Computed values

Crystal & Symmetry & Functional & Result & experiment \\
\hline
Re1 S2 Ta2 W1 & P4mm & r2SCAN+rVV10 & density 13.53 g/cm³; energy above competing phases 347 meV/atom; cohesive energy 7.00 eV/atom; states at Fermi level 0.69 per eV per atom & - \\
H2 O2 Zn1 & Cm & r2SCAN+rVV10 & density 3.73 g/cm³; energy above competing phases 69 meV/atom; cohesive energy 3.65 eV/atom & H2 O2 Zn1 (orthorhombic, P212121): density = 3.053 g/cm³ (298 K) \\